First-principles data

With HISS, we obtain for tetragonal intermetallic BaPt2In2 (I4/mmm) (at a pressure of 3 GPa) a lowest optical phonon frequency at Γ (imaginary shown as negative) of 79.70 cm-1.
Calculations on A15 Cr3Si ((111) in-plane biaxial strain of -3%) with hybrid DFT (HSE06) yield a lowest optical phonon frequency at Γ (imaginary shown as negative) of 227.8 cm-1.
Calculations on monoclinic HfTiSe2Te2 (P2/m) (-1% strain applied along the [010] axis) with rVV10 yield a lowest optical phonon frequency at Γ (imaginary shown as negative) of -108.5 cm-1.
Calculations on monoclinic ordered Zr0.5Ti0.5Te2 (P2/m) with DFT (LDA) yield a lowest optical phonon frequency at Γ (imaginary shown as negative) of 82.04 cm-1.
With DFT (r2SCAN), we obtain for tetragonal copper mercury gallium sulfide CuHg2GaS4 (I-42m) a lowest optical phonon frequency at Γ (imaginary shown as negative) of 38.89 cm-1.
With hybrid DFT (HSE06), we obtain for trigonal RaMgPH (P3m1) (+1% (0001) biaxial strain, out-of-plane dimension fixed) a lowest optical phonon frequency at Γ (imaginary shown as negative) of 115.1 cm-1.
With PET-OMat-S (machine-learned potential), we obtain for Ca3Cd2Sb4 (C2/m) a lowest optical phonon frequency at Γ (imaginary shown as negative) of 39.38 cm-1.
Calculations on rhombohedral magnesium mercury telluride MgHg6Te7 (R3m) (+1.6% strain applied along the [0001] axis) with PET-MAD-S 1.6+D3(BJ) (machine-learned potential) yield a lowest optical phonon frequency at Γ (imaginary shown as negative) of 12.94 cm-1.
With SevenNet-0 (machine-learned potential), we obtain for Zr2Zn3Si (Pmm2) (on the lattice of Zr2Zn3Ga) a lowest optical phonon frequency at Γ (imaginary shown as negative) of 65.29 cm-1.
With DFT (r2SCAN), we obtain for orthorhombic Y2Mn2CoCuGe4 (C222) a lowest optical phonon frequency at Γ (imaginary shown as negative) of 54.15 cm-1.
With DFT (LDA), we obtain for tetragonal Li2MgGeTe4 (I-4) a lowest optical phonon frequency at Γ (imaginary shown as negative) of 30.64 cm-1.
Calculations on Hg3TeS2 (C2) with PET-OMat-S (machine-learned potential) yield a lowest optical phonon frequency at Γ (imaginary shown as negative) of 23.17 cm-1.
Calculations on cubic intermetallic FeIr7 (Fm-3m) (at a pressure of 5 GPa) with hybrid DFT (HSE06) (remark: not the ground state) yield a lowest optical phonon frequency at Γ (imaginary shown as negative) of 103.2 cm-1.
With DFT (r2SCAN), we obtain for monoclinic Cd3PBrI2 (Pm) (same cell size and shape as Cd3PClI2) a lowest optical phonon frequency at Γ (imaginary shown as negative) of 22.79 cm-1, a relative permittivity εr (electronic contribution, averaged over directions) of 4.864 and a polarization-averaged long-wavelength refractive index of 2.205.
Calculations on TaNbFe (Imma) with DFT (r2SCAN) yield a lowest optical phonon frequency at Γ (imaginary shown as negative) of -34.74 cm-1.
With DFT (PBEsol), we obtain for ilmenite-type ZnSiO3 (at a pressure of 5 GPa) a lowest optical phonon frequency at Γ (imaginary shown as negative) of 151.1 cm-1, a relative permittivity εr (electronic contribution, averaged over directions) of 3.814, a polarization-averaged long-wavelength refractive index of 1.953 and a linear birefringence (e-ray index minus o-ray index) of 0.023. In experiments on ZnSiO3 (amorphous) at ambient pressure, the refractive index is 1.65 (at 589 nm).